DFT results

Compound & System & Functional & Remark & Result \\
\hline
Re(0001) + 1.0 F nm⁻² (terrace) & etch step *ReF + *F → ReF2(g) (the Re is an adatom, and takes F from the terrace), 1.05 nm² surface cell & r2SCAN+rVV10 & not checked against measurements; a higher saddle may lie on the way; the open-shell product is less sure & max_(i<j) (E_j − E_i) along the reaction path, including desorption 5.68 eV \\
fluorite CaF2 & La_Ca & DD-RSH-CAM & this charge state isn't settled & minimum La–F interatomic distance in charge state 0 2.43 Å; off-center displacement of La (charge state 0) 0.13 Å; minimum La–F interatomic distance in charge state -1 2.39 Å; off-center displacement of La (charge state -1) 0.21 Å; minimum La–F interatomic distance in charge state -2 2.39 Å; off-center displacement of La (charge state -2) 0.26 Å \\
first transition state for HF-assisted hydrolysis of the Si–N bond in the silicon nitride cluster model Si(NHSiH3)2F-NHSiH3 in aqueous solution & 3 further explicit waters, etchant at 1 mol/L, associative path; at this point: Si-O forms & ωB97M-V/SMD//B3LYP-D4 & - & Wiberg bond index (WBI) for the Si-N bond to the departing group 0.78; intrinsic atomic orbital partial charge on the central silicon atom 1.83 e; charge of the departing N atom in the intrinsic atomic orbital basis -1.19 e; Si-O Wiberg bond order (forming bond) 0.10 \\
the gas-phase dissociation Co(CO)(NO)(PH3) → Co(CO)(NO) + PH3 & - & CCSD(T)//ωB97X-D3(BJ) & not checked against measurements; some of this molecule's thresholds have a large triples correction & bond cleavage energy at 0 K 1.40 eV \\